1. CoTi2P (P2_1/m, monoclinic): r2SCAN meta-GGA R(450 nm) 51 %, R(550 nm) 51 %, R(633 nm) 52 %, R(650 nm) 52 %
2. YSc2B6 (P6/mmm): r2SCAN meta-GGA R(450 nm) 39 %, R(550 nm) 37 %, R(633 nm) 36 %, R(650 nm) 35 %
3. VRhGa2 (Fm-3m): r2SCAN meta-GGA R(450 nm) 44 %, R(550 nm) 44 %, R(633 nm) 42 %, R(650 nm) 42 %
4. VSn4 (Im-3m): r2SCAN meta-GGA R(450 nm) 59 %, R(550 nm) 53 %, R(633 nm) 62 %, R(650 nm) 64 %
5. LaSeS (P4/nmm, tetragonal): r2SCAN meta-GGA R(450 nm) 16 %, R(550 nm) 22 %, R(633 nm) 60 %, R(650 nm) 63 %
6. V2NiS4 (Fd-3m, cubic): r2SCAN meta-GGA R(450 nm) 35 %, R(550 nm) 34 %, R(633 nm) 34 %, R(650 nm) 33 %
7. Ca5Ag4Au (P4/mmm): r2SCAN meta-GGA R(450 nm) 51 %, R(550 nm) 63 %, R(633 nm) 68 %, R(650 nm) 66 %
8. CuLaSi3 (Cmmm, orthorhombic): r2SCAN meta-GGA R(450 nm) 53 %, R(550 nm) 55 %, R(633 nm) 57 %, R(650 nm) 58 %